Simulation summary

compound & case & functional & distance from the Ru solute to the nearest Si atom [Å] & distance from the Ru solute to the nearest Co atom [Å] & net atomic charge of the Ru solute (Bader) [e] & site volume of the Ru solute from Voronoi tessellation [Å3] \\
\hline
Ru substituting for Si at the Σ5 (310)[001] symmetric tilt grain boundary in fluorite CoSi2 & most stable site, one solute atom per 0.89 nm² & DFT (r2SCAN) & 2.32 & 2.65 & -0.86 & 13.2 \\